Measurements on CoFe (Pm-3m) find an ordered moment of 2.9 μB (for Fe). revPBE gives orthorhombic CoFe (space group Cmme) an electronic density of states near the Fermi level (within about 0.2 eV) of 0.982 states/eV per atom, a spin polarization near the Fermi level of -68.14 % and a maximum spin magnetic moment on a single atom of 2.575 Bohr magnetons. DFT (PBEsol) gives AgCu2Sn (space group Pmn21) a cell volume per atom of 15 Å³/atom. DFT-LDA gives Sb substituting for Ge in Si7Ge (space group P-43m) (1 in 4) (remark: doubtful) a total magnetization of the cell of 0.000 Bohr magnetons and a maximum spin magnetic moment on a single atom of 0.000 Bohr magnetons. PET-OMat-S (machine-learned potential) predicts that the (111) surface of L12 Fe3Pt (film thickness 4.3 Å) has a surface formation energy of 1.9 J/m². DFT (PBE) predicts that Zn substituting for Al (next to 8 Al and 4 Ta) in TaNbAl6 (space group P4/mmm) (4.17% Zn) has an electronic density of states near the Fermi level (within about 0.4 eV) of 0.193 states/eV per atom. DFT-LDA predicts that the (001) surface of α-MoGe2 (film thickness 4.3 Å) has an electronic density of states near the Fermi level (within about 0.2 eV) of 0.811 states/eV per atom. MACE-MPA-0 (machine-learned potential) predicts that monoclinic LuSc5Ta2O14 (space group C2) has a cell volume per atom of 12 Å³/atom. HSE06@PBE gives the (110) surface of orthorhombic CaSeO3 (space group Pnma) (film thickness 5.2 Å) a computed energy gap of 6.0 eV. DFT (PBE) predicts that monoclinic ordered Ta0.5Nb0.5P (space group Pc) (remark: doubtful: it includes the strain energy of another functional's geometry) has a formation energy of -1.0 eV per atom. DFT (PBEsol) predicts that orthorhombic BaPbTi2O6 (space group Pmm2) has a lattice parameter along the a axis of 3.933 Å, a b-axis lattice constant of 7.851 Å and a cell parameter along the c axis of 4.099 Å. DFT (PBE) gives the (100) surface of monoclinic NiFe (space group C2/m) (film thickness 16.4 Å) a surface formation energy of 2.0 J/m². vdW-DF-C09 gives a neutral In-on-Sc antisite in ScInN2 (space group I41/amd) (32-atom cell) a computed width of the largest electronic gap close to EF of 1.534 eV and a computed energy of the lowest unoccupied state relative to the highest occupied state of 1.534 eV. PBE+SOC gives trigonal Pb3GeSn2 (space group P3m1) an electronic density of states near the Fermi level (within about 0.4 eV) of 0.186 states/eV per atom. r2SCAN+D3(BJ) gives the (11-20) surface of rhombohedral KYS2 (space group R-3m) (film thickness 6.1 Å) a surface formation energy of 1.0 J/m². AM05 gives the (100) surface of C11b Ti2Pd (film thickness 4.6 Å) (remark: doubtful: it includes the strain energy of another functional's geometry) a surface formation energy of 2.5 J/m². revTPSS gives orthorhombic WMoS3O (space group Amm2) an electronic density of states near the Fermi level (within about 0.4 eV) of 0.549 states/eV per atom. DFT (PBEsol) predicts that trigonal WMo2 (space group P-3m1) has a cell volume per atom of 15 Å³/atom. DFT (PBE) gives the (010) surface of orthorhombic Si3Ge2Sn (space group Imm2) (4.0-Å-thick slab passivated with hydrogen) an electron affinity of 3.1 eV. DFT-LDA predicts that the (100) surface of PtPdGeSi (space group Pmn21) (7.2 Å film) has a work function of 5.0 eV. MACE-MPA-0 (machine-learned potential) predicts that trigonal GeSi5C5Sn (space group P3m1) has a formation energy of 0.2 eV per atom. DFT (PBEsol) predicts that the (001) surface of orthorhombic NbWTi2O8 (space group Immm) (film thickness 3.4 Å) has a surface formation energy of 1.1 J/m². DFT (PBEsol) gives La at the Ba position in tetragonal BaPtSi3 (space group I4mm) (on 1 of 5 sublattice sites) an electronic density of states near the Fermi level (within about 0.4 eV) of 0.317 states/eV per atom. DFT (PBEsol) gives a 2D form of WMo2S4TeSe (remark: doubtful) a valence band maximum below the vacuum level of 5.3 eV. When TiO2 (brookite, Pbca) is measured, the mean surface energy is 1 J/m² (calorimetry). DFT (PBE) gives the (010) surface of brookite (TiO2) (film thickness 13.9 Å) a surface formation energy of 0.8 J/m².